Within DFT (r2SCAN), InGaZnO4 (R3m) with Nb on 11.1% of the In sites (1.4×10²¹ cm⁻³) (crystal with Ga and Zn in separate layers, periodic array of neutral dopants, at the undoped r2SCAN lattice, second-lowest competing form, site symmetry m) (remark: not checked against measurements) is found to have an energy relative to the preferred form with site symmetry m of 0.11 eV, a mean bond distance between the niobium atom and its first neighbours of 2.106 angstrom, a minimum nearest-neighbor bond length d_min of Nb of 2.046 angstrom, a largest distance from Nb to a nearest neighbor of 2.147 angstrom, an off-site displacement of the niobium atom of 0.22 angstrom and a mag. moment/dopant of 1.02 μ_B.